{"compound": "double perovskite La2FeCrO6", "space_group": "R-3", "method": "r2SCAN+U", "density [g/cm³]": 6.68, "energy above competing phases [meV/atom]": 10}